Calculated properties

gas-phase abstraction Ti(N(CH3)2)2Cl2 + CH3 → Ti(CH3NCH2)(N(CH3)2)Cl2 + CH4
functional: ωB97M-V//ωB97X-D3(BJ)
κ_Eckart (highest TS, 100 °C): 5.8
κ_Eckart (highest TS, 200 °C): 2.8
κ_Eckart (highest TS, 300 °C): 2
κ_Eckart (highest TS, 400 °C): 1.6

(101) face of α-cristobalite (SiO2) bearing 4.9 single silanols (≡Si–OH) per square nanometre, reaction O-SiI3* + H2O → O-SiI2(OH)* + HI (co-reactant's ligand exchange; following O-H* + SiI4 → O-SiI3* + HI; the grafted Si is bonded to one O of the surface), slab area 1.63 nm² per cell
functional: HSE06-D3(BJ)//r2SCAN+rVV10
post-reaction slab LUMO (vs. vacuum, any volatile product removed): -1.83 eV

a-In-Zn-O (cation ratio In:Zn = 5:1), O atom (bonded to 3 In and 1 Zn; 3.72 Å from the defect) at an O vacancy with one H 2.8 Å away (charge -1; as H on metal; the missing O was bonded to 3 In; the metals nearest to the vacant site are In at 1.5 Å, In at 1.9 Å, In at 2.3 Å, In at 2.8 Å and In at 3.4 Å)
functional: LAK on r2SCAN geometries
remark: such values missed their lab check; a learned potential made the glass; metals trap two of the electrons, and in HSE06 such forms are almost never as stable as charge +1
¹⁷O QCC (C_Q): -2.07 MHz

the gas-phase ligand exchange WOCl4 + GeH4 → WH(O)Cl3 + GeH3Cl
functional: ωB97M-V//ωB97X-D3(BJ)
remark: not checked against measurements
reaction enthalpy ΔHr (298 K): 4.9 kJ/mol
reaction Gibbs free energy (T = 100 °C, p = 1 bar): -7.5 kJ/mol
reaction Gibbs free energy (T = 200 °C, p = 1 bar): -10.9 kJ/mol
reaction Gibbs free energy (T = 300 °C, p = 1 bar): -14.3 kJ/mol
reaction Gibbs free energy (T = 400 °C, p = 1 bar): -17.8 kJ/mol

otherwise passivated Si(110):H surface, reaction Ga(CH3)2* + H* → GaCH3* + CH4(g) (elimination from an adsorbed fragment; the group's CH3 leaves with the other site's H) at two bonded surface atoms (Ge-Ga(CH3)2 and Ge-H), slab area 1.25 nm² per cell
functional: transition-state theory on HSE06-D3(BJ)//r2SCAN+rVV10
remark: not checked against measurements
log₁₀[k(400 °C)/s⁻¹] for the barrier-crossing step: -1.0
log₁₀[k(600 °C)/s⁻¹] for the barrier-crossing step: 2.2
log₁₀[k(800 °C)/s⁻¹] for the barrier-crossing step: 4.2
log₁₀[k(1000 °C)/s⁻¹] for the barrier-crossing step: 5.6

amorphous indium gallium zinc oxide with an atomic ratio of In:Ga:Zn = 2:1:1, O atom (bonded to 3 In and 1 Ga; 3.41 Å from the defect) at an O vacancy with one H 3.4 Å away (charge -1; as H on metal; the missing O was bonded to 3 In and 1 Zn; the metals nearest to the vacant site are Ga at 1.6 Å, In at 1.7 Å, In at 2.4 Å, Zn at 3.0 Å and In at 3.6 Å)
functional: HSE06 on r2SCAN geometries
remark: such values missed their lab check; a learned potential made the glass; metals trap two of the electrons, and in HSE06 such forms are almost never as stable as charge +1
¹⁷O QCC (C_Q): 1.94 MHz

gas-phase abstraction Rh(MeCp)(chd) + F → Rh(cyclo[CH2CHCHCHCHCH])(MeCp) + HF, chd: 1,3-cyclohexadiene
functional: transition-state theory with Eckart tunneling on ωB97M-V//ωB97X-D3(BJ)
remark: not checked against measurements; in ωB97M-V at 300 °C it's limited by collisions, so only an upper bound; overstated, as the saddle lies below the reactants
log10 k at 100 °C (high-pressure limit, k in cm³ molecule⁻¹ s⁻¹): -9.3
log10 k at 200 °C (high-pressure limit, k in cm³ molecule⁻¹ s⁻¹): -9.2
log10 k at 300 °C (high-pressure limit, k in cm³ molecule⁻¹ s⁻¹): -9.2
log10 k at 400 °C (high-pressure limit, k in cm³ molecule⁻¹ s⁻¹): -9.2

Aurivillius-phase Ta2Bi2SrO9 (Cmc21), N_i defect, dopant-favourable growth limit, μ_N − μ_N(elemental) = -1.03 eV
functional: r2SCAN with HSE06 band edges
remark: a lower state may be missing; not checked against measurements
defect formation energy at the valence band maximum (q = +4): -2.91 eV
defect formation energy at the valence band maximum (q = +3): -1.95 eV
defect formation energy at the valence band maximum (q = +2): 0.34 eV
defect formation energy at the valence band maximum (q = +1): 2.39 eV
defect formation energy at the valence band maximum (q = 0): 4.18 eV
defect formation energy at the valence band maximum (q = -1): 6.40 eV

amorphous In-Ga-Zn oxide (In:Ga:Zn = 4:1:1), O atom (bonded to 4 In; 2.67 Å from the defect) at interstitial H (charge -1; as H on metal; nearest metals Zn at 1.6 Å, In at 2.4 Å, Ga at 2.9 Å, In at 3.0 Å and In at 3.0 Å)
functional: LAK on r2SCAN geometries
remark: such values missed their lab check; a learned potential made the glass; usually not the lowest form at this charge
¹⁷O QCC (C_Q): 2.10 MHz

initially clean m-ZrO2(001) with 8.4 HCl/nm² adsorbed (rearranged structure), removal of one surface atom as H2O(g), 1.07 nm^2 surface supercell
functional: HSE06//r2SCAN+rVV10
remark: not checked against measurements; a rebuilt layer, which a real surface needn't reach; an upper bound
lowest-energy removal cost among the sites examined, any ligands taken off the surface: 1.25 eV

TiN(111):O (full layer at next-N sites) with H on 1 in 3 O, band of the O-H stretch of OH bonded to three Ti (one mode per cell) at the reacting site before the step O-H* + SiMe3(NMe2) → O-SiMe3* + HNMe2, supercell cross-section 0.9 nm²
functional: rev-vdW-DF2
remark: not checked against measurements; an idealized termination
IR intensity per cell from the dynamic dipole normal to the surface: 35 km/mol

breakdown of HCOOH* into HCO* and OH* on an Mo(110) surface carrying a preadsorbed O layer of 6.2 atoms per nm², cell cross-section 1.12 nm^2
functional: RPBE//rev-vdW-DF2
remark: not checked against measurements
reaction energy with each species adsorbed separately: -1.15 eV

a single Co adatom at a close-packed step of Ir(100)
functional: transition-state theory on RPBE with r2SCAN+rVV10's prefactor
remark: the same calculation in r2SCAN+rVV10 missed its lab check on barriers
hop frequency per pathway for crossing the descending step at 25 °C: 1.8e-05 s⁻¹
hop frequency per pathway for crossing the descending step at 100 °C: 0.057 s⁻¹
hop frequency per pathway for crossing the descending step at 250 °C: 540 s⁻¹
hop frequency per pathway for crossing the descending step at 400 °C: 88000 s⁻¹

beta-Ga2O3 (C2/m), In on Ga's site next to interstitial O, in its lowest form at each charge
functional: DD-r2SCAN
remark: the pair may not be bound; not checked against measurements
defect relaxation volume in charge state +1 at EF = E_VBM: 16.2 Å3
relaxation volume in charge state +1 with the Fermi level at the conduction band minimum: 23.4 Å3

W on Si's site near the interface of SiO2 on Si3N4, 1.2 Å into the amorphous SiO2 from interface 2, at a site bonded to 1 N + 3 O
functional: HISS
remark: one site in one model; the same calculation in HSE06 missed its lab check
+1/0 CTL referenced to the VBM of amorphous Si3N4: 2.04 eV

4H-SiC, Si-site vanadium next to Si-site Ge, 4H polytype, charge 0, spin 1/2, on the hexagonal site of Si and the quasi-cubic site of Si, about Cs symmetry, nucleus: V with 4 C at 1.95 to 1.98 Å, part of the defect and with the most spin
functional: HSE06 hybrid DFT
remark: not checked against measurements
quadrupole coupling constant e²qQ/h for ⁵¹V: -6.65 MHz
ηQ: 0.37

W (Im-3m), randomly distributed substitutional Zn on W sites, c = 12.0/100 per lattice site
functional: DFT (PBEsol)
Fermi-level DOS per atom: 0.50 states/(eV atom)

unfunctionalized (10-10) face of ZnO in the wurtzite structure, C atom (in C2H6N; bonded to 3 H and N; C-N 1.45 Å) of the adsorbed product of the step Hf(NMe2)4 → Hf(NMe2)3* + NMe2*, coverage 0.75 × 10¹⁴ cm⁻²
functional: r2SCAN ΔSCF on r2SCAN+rVV10 geometries
remark: not checked against measurements; the product may have lower forms
core-level C 1s binding-energy shift relative to C bonded to 3 H and N in gaseous Hf(NMe2)4, a mean over 8 such atoms: -1.04 eV
ΔEIS(C 1s) relative to C bonded to 3 H and N in gaseous Hf(NMe2)4, averaged over 8 such atoms: 0.08 eV
final-state effect on the carbon 1s binding-energy shift relative to carbon bonded to 3 H and N in gas-phase Hf(NMe2)4, averaged over 8 such sites: -1.12 eV

zinc-blende ZnS, V_Zn defect, charge -2, atom: Zn with 4 S at 2.26 to 2.37 Å, 3.7 Å from the defect
functional: HSE06 ΔSCF on r2SCAN geometries
remark: such values missed their lab check, which had only other elements
Zn 2p binding energy shift with respect to the pristine bulk: -0.94 eV

tetragonal GeO2, Sc_Ge defect, charge 0, spin 1/2, about Cs symmetry, nucleus: O with 3 Ge at 1.89 to 1.91 Å, 2.61 Å from the atom with the most spin, mean of 2 alike
functional: HSE06 hybrid DFT
¹⁷O A_iso: -5.51 MHz
anisotropic ¹⁷O hyperfine coupling constant b (A∥ = a + 2b): -7.09 MHz
¹⁷O CQ: 7.55 MHz
ηQ: 0.16
atomic spin population (Voronoi partitioning): 0.037 electrons
PAW-sphere s spin population of the atom: 0.001 electrons

gaseous Zr(OtBu)2, name: bis(tert-butoxo)zirconium
functional: binary-encounter-Bethe (BEB) theory on G0W0 levels//ωB97X-D3(BJ)
remark: not checked against measurements; spin-contaminated
total ionisation cross section σ_ion for 8 eV electrons: 1.42 Å²
total ionisation cross section σ_ion for 10 eV electrons: 2.48 Å²
total ionisation cross section σ_ion for 12 eV electrons: 3.78 Å²
total ionisation cross section σ_ion for 15 eV electrons: 6.96 Å²
total ionisation cross section σ_ion for 20 eV electrons: 14.0 Å²
total ionisation cross section σ_ion for 30 eV electrons: 23.8 Å²

F_O in amorphous Ga-Zn oxide (Ga:Zn = 1:1), mean of the values at the individual sites
functional: HSE06 + transition-state theory with r2SCAN prefactors
remark: a learned potential made the glass; not checked against measurements; a lower hop is often missed; one hop doesn't show how mobile it is
log10 of the F jump frequency per second via the lowest-barrier path, q = +1, at 100 °C: -7.9
log10 of the F jump frequency per second via the lowest-barrier path, q = +1, at 250 °C: -1.9
log10 of the F jump frequency per second via the lowest-barrier path, q = +1, at 400 °C: 1.5

the gas-phase dissociative electron attachment e⁻ + Zr(GeH3)(NMe2)3 → Zr(GeH3)(NMe2)2 + NMe2⁻
functional: r2SCAN-D4//ωB97X-D3(BJ)
remark: not checked against measurements
Eth (thermochemical, 0 K): 3.38 eV

GaAlSb2 (P-4m2), Cr on Ga's site, an ordered alloy
functional: r2SCAN+rVV10 with HSE06 band edges
remark: spin-orbit coupling matters here, and is left out; less sure for a partly filled d or f shell; a charge may not be stable; this method missed its lab check
transition level ε(2-/1-) measured from the VBM: 1.09 eV
transition level ε(2-/1-) measured down from the CBM: 0.00 eV